Simulation summary

## WNb3S7Te (Pm), at 3 GPa
DFT (LDA) results
density of states within about 0.4 eV of the Fermi level: 0.610 states/eV per atom

## Al6PSb5 (Pmmm), at 3 GPa
BEEF-vdW results
density of states within about 0.4 eV of the Fermi level: 0.479 states/eV per atom

## NbNi2Al8 (Immm), +3% biaxial strain in the (100) plane
DFT (LDA) results
remark: doubtful: the average over energy may be far from the value at the Fermi level itself, and can even change the other way
density of states within about 0.4 eV of the Fermi level: 0.321 states/eV per atom

## Sc2HfZr2Co2 (P1)
DFT (LDA) results
density of states within about 0.4 eV of the Fermi level: 1.167 states/eV per atom

## Sr3MnN3 (P63/m)
DFT-r2SCAN results
density of states within about 0.4 eV of the Fermi level: 0.406 states/eV per atom
spin polarisation near the Fermi level: 64.47 %
largest spin moment on one atom: 1.402 μB

## CrPS2 (C2/m)
DFT-r2SCAN results
density of states within about 0.4 eV of the Fermi level: 0.266 states/eV per atom
largest spin moment on one atom: 2.778 μB

## HfCoPdIn (P-43m)
DFT-PBEsol results
remark: doubtful
density of states within about 0.4 eV of the Fermi level: 0.661 states/eV per atom
largest spin moment on one atom: 0.937 μB

## NbNi2 (P63/mmc)
SCAN+rVV10 results
density of states within about 0.4 eV of the Fermi level: 1.285 states/eV per atom

## ScAuAl (P-62c), +1.6% biaxial strain in the (10-10) plane, other dimensions held
DFT-r2SCAN results
density of states within about 0.4 eV of the Fermi level: 0.451 states/eV per atom
mean in-plane stress, positive in tension: 3.863 GPa

## PdSn3 (Cmce)
OFR2 results
density of states within about 0.4 eV of the Fermi level: 0.377 states/eV per atom

## Sc6Zn6SnPb2 (C2/m), at 3 GPa
DFT-PBEsol results
density of states within about 0.4 eV of the Fermi level: 0.725 states/eV per atom

## Hf7SiC2N2 (Pmm2)
BEEF-vdW results
density of states within about 0.4 eV of the Fermi level: 0.498 states/eV per atom